With PBE, we obtain for a Si-on-Al substitution (Si_Al) (site 3 of 3) in Al3GaAs4 in P2/m (substitution level 1/12) a ΔE_sub of 0.82 eV.
Calculations on a S-on-N substitution (S_N) (next to 1 Hf, 1 Nb and 4 Zr) in NbZr3Hf2N6 in P2/m (substitution level 1/12) with PBEsol yield a ΔE_sub of 2.54 eV.